According to rev-vdW-DF2, RuO adsorbed on Ru(0001) precovered with 15.7 Si per nm² (1.02 nm² cell) (remark: the layer is metastable) has a net Bader charge on the adsorbate of -2.07 e, a work function change on adsorption of -0.18 eV and a highest harmonic wavenumber of the adsorbate of 716 cm-1.
According to LAK on r2SCAN geometries, an O atom (bonded to 1 In and 2 Zn; to 1 In and 3 Zn without the defect; 2.11 Å from the defect) at an O vacancy (charge +2; the missing O was bonded to 1 In, 1 Ga and 2 Zn; nearest metals In at 2.2 Å, Ga at 2.4 Å, Zn at 2.4 Å, Zn at 2.5 Å and In at 3.6 Å) in melt-quenched amorphous InGaZnO4 (quench rate 270 K/ps) (remark: such values missed their lab check; a learned potential made the glass) has a quadrupole coupling C_Q of ¹⁷O of 4.61 MHz.
At the r2SCAN+rVV10//rev-vdW-DF2 level, the reaction MoCp(CO)2(NO)* → Mo(CO)2(NO)* + (Cp)* on Mo(321) (remark: the same calculation in rev-vdW-DF2 missed its lab check; it probably has a faster way to split; only an estimate, as no saddle converged; further bonds break past the saddle) shows an activation barrier from the adsorbed reactant of 1.44 eV and an energy of the transition state relative to the gas-phase reactant of -5.64 eV.
According to r2SCAN+rVV10, the polar Pca2₁ phase of HfO2 with 6.25 cat.% Gd and 6.25 cat.% Ta (stress-free, one quasi-random Hf28Gd2Ta2O64 cell, uniform polarization reversal with oxygen crossing the cation planes, through Pbcm) (remark: not checked against measurements) has a switching barrier of 157.0 meV per formula unit, an energy of the reversed state relative to the start, with the dopants left in place of 0.5 meV per formula unit and a spontaneous polarization (half the charge switched along c) of 67.7 μC/cm².
At the DFT (PBEsol) level, the band of the symmetric C-H stretch of CH3 bonded to N (3 modes per cell) at the reacting site after the step Si-H* + Hf(NEtMe)4 → Si-Hf(NEtMe)3* + HNEtMe on H/Si(100)-(2×1) at 1 ML coverage (one H on each dimerized Si) (1.2 nm² cell) (remark: the product may have lower forms) shows a mean length of the stretching bonds of 1.112 Å.
At the r2SCAN on HSE06 geometries level, the N self-interstitial (N_i) in beta-silicon nitride (P63/m) (charge 0, spin 1/2, about Cs symmetry, nucleus: N with 3 Si at 1.71 to 1.74 Å, 2.73 Å from the atom with the most spin, mean of 2 alike) (remark: in a test radical the isotropic part was over 25% off the all-electron value) shows an isotropic ¹⁴N hyperfine coupling a of 5.69 MHz and an axial ¹⁴N hyperfine coupling b (A∥ = a + 2b) of 0.82 MHz.
According to scalar-relativistic r2SCAN, a free pair of neutral lithium and boron atoms (lowest electronic state found, head-on collision, by centre-of-mass energy) (remark: not checked against measurements) has a distance of closest approach (at 1 eV) of 1.389 Å, a distance of closest approach (at 3 eV) of 1.226 Å, a distance of closest approach (at 10 eV) of 0.928 Å, a distance of closest approach (at 30 eV) of 0.635 Å, a distance of closest approach (at 100 eV) of 0.4117 Å and a distance of closest approach (at 300 eV) of 0.2525 Å.
At the ωB97X-D3(BJ) level, the gas-phase reaction Zr(N(CH3)2)4 + SiH(NH2)3 → ZrH(N(CH3)2)3 + Si(NH2)3(N(CH3)2) (second reactant: a molecular model of a hydride on nitride; surface modeled: silicon nitride) (remark: another of the model's groups binds in the highest saddle, which may lie too low) shows an activation entropy at 298 K and 1 bar (from separated reactants, singlet path) of -241.3 J/(mol K) and a zero-point contribution to the activation enthalpy (from separated reactants, singlet path) of 16.6 kJ/mol.